Formula, Space group, Case, Functional, Result
CdBr2, P63mc, -, DFT (LDA), volume 27.4 Å³ per atom
TiMo3Se8, Pmm2, -, rVV10, density of states within about 0.4 eV of the Fermi level 0.401 states/eV per atom
Ti2Co, Fd-3m, "Zr_Ti center (6-fold site), sublattice concentration 1/16", DFT-r2SCAN, lattice constant a 11.25 Å; mean distance from the doped site to its 6 nearest neighbours 2.607 Å; change in volume per atom 2.149 %
Ba3YFe2O9, P-3m1, -, PBEsol+DMFT, largest lasting moment of a d shell in the paramagnet 3.424 μB; largest instantaneous moment of a d shell 3.628 μB